Formula, Space group, Functional, ΔE_mix vs. Fd-3m ZnAl2O4 and Fd-3m MgAl2O4 [meV atom⁻¹]
cubic MgZnAl4O8, F-43m, RPBE, -1.592